At the DD-PBE0 on HSE06 geometries level, a pair made of an As dopant on a Si site and the H interstitial (As$_\text{Si}$–H$_\text{i}$) in alpha-quartz SiO$_2$ (space group P3$_2$21) (charge +1, spin 1/2, about C1 symmetry, nucleus: O with 1 Si at 1.66 Å and 1 As at 1.73 Å, 1.73 Å from the atom with the most spin) (remark: this charge is never the stable one) shows a ¹⁷O isotropic hyperfine coupling constant of -62.6 MHz, an anisotropic ¹⁷O hyperfine coupling constant b (A∥ = a + 2b) of -38.6 MHz, an eQV_zz/h at the ¹⁷O nucleus of -7.69 MHz and a local spin population from Voronoi analysis of 0.205 electrons.